DFT results

* restructured bare (010) surface of β-Ga2O3 following adsorption of 10.2 molecules of HBr per square nanometer, 1.37 nm² supercell: r²SCAN+rVV10 (remark: a rebuilt layer, which a real surface needn't reach; from a provisional projection) initial mean ICOHP of intact O–Ga backbonds, surface O later bonded to 1 added H -5.57 eV, avg. ICOHP (O–Ga back bonds, intact), after modification, surface O bound to 1 added H -5.14 eV